CaPd₂Sn (P4/mmm) | PBEsol | DOS within ~0.2 eV of E_F 0.352 states/eV per atom | mean carrier speed at the Fermi energy 6.873 10⁵ m/s | Hill-averaged shear modulus G_H 27.60 GPa | Young's modulus E in the Hill approximation 75.73 GPa | second-order elastic constant C11 155.1 GPa | second-order elastic constant C12 63.69 GPa
BaHBrCl (Pm), +1% biaxial strain in the (001) plane | PBEsol | E(ε) − E(0) 0.755 meV/atom | direction-averaged in-plane stress σ_ip (positive for tension) 0.484 GPa